Computed values

clean InN(0001)-(2×2) surface with In adatoms, reaction B(C2H5)3(g) → B(C2H5)2* + C2H5* (dissociative adsorption; B(C2H5)2 goes to the In adatom and C2H5 to the In rest atom) at an adatom and the nearest rest atom (bare In and bare In), 1.30 nm² cell by r2SCAN+rVV10 => Bader charge of the reacting B atom at the transition state 1.46 e, Bader charge of the reacting C atom at the transition state -0.51 e